When CuAg3In4S8 (space group Pm) is calculated with LAK (remark: doubtful: it includes the strain energy of another functional's geometry), the energy of mixing ΔE_mix (reference states: AgInS2 and CuInS2, both in space group Ama2) is 12.03 meV/atom.